PBEsol predicts that the sodium calcium oxide Na$_{2}$CaO$_{2}$ (P-3m1, #164) has a V/N of 13.7 Å³ per atom. HSE06 gives NaAg2ScCl6 (R-3) (-1% uniaxial strain along [1-100]) (remark: doubtful: the cell may not be fully relaxed) a computed band gap of 4.63 eV.